Computed values

At the GGA-PBEsol level, N substituting for O (next to 1 Sc and 2 Ta) in ScTaO4 [P21/c] (1 in 24) shows a net spin moment of the cell of 1 μB and a largest spin moment on one atom of 0.447 μB.

At the PBEsol+DMFT level, MnBi2S4 [#141] shows a largest lasting moment of a d shell in the paramagnet of 4.683 μB and a largest instantaneous moment of a d shell of 4.718 μB.